At the PBEsol level, a neutral As vacancy (next to 3 Al and 1 In) in InAl5As6 (C2) (48-atom cell, from the pure elements) shows a formation energy of 3.37 eV.
At the rev-vdW-DF2 level, a neutral Mg monovacancy (V_{Mg}) (next to 5 Se and 1 Te) in Mg2Pb2Se3Te (P1) (32-atom simulation cell, with respect to the elemental phases) (remark: doubtful: it includes the strain energy of another functional's geometry) shows a formation energy of 3.02 eV.
According to HSE06, a neutral La monovacancy (V_{La}) (site 1 of 2) in La8Si5As (I-4) (28-atom simulation cell, with respect to the elemental phases) (remark: doubtful: it includes the strain energy of another functional's geometry) has a formation energy of 3.17 eV.
According to HSE06, a neutral Zn monovacancy (V_{Zn}) (site 3 of 7) in MgZn7S7Te (P1) (32-atom simulation cell, with respect to the elemental phases) (remark: doubtful: it includes the strain energy of another functional's geometry) has a formation energy of 2.62 eV.
According to SG4, neutral antisite Ti on the Al sublattice (Ti_{Al}) in TiNb5Al2C4 (P-3m1) (48-atom simulation cell, with respect to the elemental phases) (remark: doubtful: it includes the strain energy of another functional's geometry) has a formation energy of 1.01 eV.
According to LDA, neutral antisite Se on the Te sublattice (Se_{Te}) (site 2 of 2) in Pb7S2Se2Te3 (P-1) (28-atom simulation cell, with respect to the elemental phases) (remark: doubtful: it includes the strain energy of another functional's geometry) has a formation energy of -0.25 eV.
At the HSE06 level, a neutral Sn self-interstitial (Sn_{i}) in In3Sn5 (Pmmm) (supercell of 32 atoms, under tin-rich conditions) (remark: doubtful: it includes the strain energy of another functional's geometry) shows a formation energy of 1.44 eV.
According to rVV10, a neutral Cu vacancy (11-fold site) in Cu2Te (C2/m) (24-atom cell, Te-rich) has a formation energy of 0.08 eV.
According to PBEsol, a neutral Pt monovacancy (V_{Pt}) in FePtCu2 (P4mm) (32-atom simulation cell, with respect to the elemental phases) has a formation energy of 2.16 eV.
At the PBEsol level, a neutral B monovacancy (V_{B}) (10-fold site) in Co4B3 (C2/c) (supercell of 42 atoms, under boron-rich conditions) shows a formation energy of 1.85 eV.
According to PET-OMat-S (machine-learned potential), neutral antisite Se on the Mo sublattice (Se_{Mo}) (site 1 of 3) in Mo3SnS6Se2 (P3m1) (36-atom simulation cell, with respect to the elemental phases) (remark: doubtful: it includes the strain energy of another functional's geometry) has a formation energy of 5.03 eV.
At the r²SCAN+rVV10 level, neutral antisite Pd on the Ge sublattice (Pd_{Ge}) in PtPd4InGe (P4/mmm) (28-atom simulation cell, with respect to the elemental phases) shows a formation energy of 3.63 eV.